Simulation summary

MACE-MPA-0 (machine-learned potential) run on TbYAl4 (P6/mmm), -1.2% (11-20) biaxial strain finished: strain energy = 3.193 meV atom⁻¹, half-trace of the in-plane stress tensor (compression negative) = -2.106 GPa
CHGNet 0.3.0+D3(BJ) (machine-learned potential) run on MgZn5O6 (P3m1), +2% biaxial strain in the (0001) plane finished: strain energy = 4.961 meV atom⁻¹, half-trace of the in-plane stress tensor (compression negative) = 3.132 GPa
PET-OMat-S (machine-learned potential) run on ZrTaNbN3 (Amm2), -0.75% uniaxial strain along [100] finished: strain energy = 0.900 meV atom⁻¹, tension-positive uniaxial stress = -3.453 GPa
GGA-PBEsol run on ScAlIn2O6 (R3), -4.5% uniaxial strain along [0001], other dimensions held finished: strain energy = 18.92 meV atom⁻¹, tension-positive uniaxial stress = -11.70 GPa
PET-OMAD-S (machine-learned potential) run on NbW2Ge3Si3 (I4mm), +2% (100) biaxial strain finished: strain energy = 12.93 meV atom⁻¹, half-trace of the in-plane stress tensor (compression negative) = 6.912 GPa
PET-MAD-S 1.6 (machine-learned potential) run on Sn2NbTiO6 (I4mm), +1.5% (001) biaxial strain finished: strain energy = 1.428 meV atom⁻¹, half-trace of the in-plane stress tensor (compression negative) = 1.174 GPa
MACE-MPA-0 (machine-learned potential) run on Co3Cu4Pt (P3m1), +2.4% biaxial strain in the (0001) plane finished: strain energy = 14.29 meV atom⁻¹, half-trace of the in-plane stress tensor (compression negative) = 7.302 GPa
CHGNet 0.3.0 (machine-learned potential) run on Heusler TiFe2Sn, +0.5% (001) biaxial strain finished: strain energy = 0.196 meV atom⁻¹, half-trace of the in-plane stress tensor (compression negative) = 0.273 GPa
GGA-PBE run on SrPbTi2O6 (P4/mmm), +2.4% (001) biaxial strain finished: strain energy = 13.37 meV atom⁻¹, half-trace of the in-plane stress tensor (compression negative) = 6.925 GPa
PET-MAD-S 1.6 (machine-learned potential) run on Ga3NO3 (P6_3/m), -2.4% (10-10) biaxial strain finished: strain energy = 10.24 meV atom⁻¹, half-trace of the in-plane stress tensor (compression negative) = -5.345 GPa
Vashishta (force field) run on SiO2 (P6222), -2% uniaxial strain along [11-20] finished: strain energy = 1.139 meV atom⁻¹, tension-positive uniaxial stress = -1.358 GPa
GGA-PBEsol run on TaNbP2 (Cm), -0.8% (010) biaxial strain finished: strain energy = 2.197 meV atom⁻¹, half-trace of the in-plane stress tensor (compression negative) = -2.674 GPa
GGA-PBEsol run on PbSn4S5 (I4/mmm), -0.75% (001) biaxial strain finished: strain energy = 1.506 meV atom⁻¹, half-trace of the in-plane stress tensor (compression negative) = -1.290 GPa
SevenNet-0 (machine-learned potential) run on MgSiO3 (Cm), +1.5% (100) biaxial strain (remark: doubtful: it relaxed to a cell whose proportions differ from the given one's by over 8%) finished: strain energy = 3.076 meV atom⁻¹, half-trace of the in-plane stress tensor (compression negative) = 3.082 GPa
PET-OMat-S (machine-learned potential) run on L10 VIr (P4/mmm), +0.75% (001) biaxial strain finished: strain energy = 1.765 meV atom⁻¹, half-trace of the in-plane stress tensor (compression negative) = 2.749 GPa
GGA-PBE run on HfTiZr2S8 (C222), +3% (100) biaxial strain finished: strain energy = 7.946 meV atom⁻¹, half-trace of the in-plane stress tensor (compression negative) = 1.849 GPa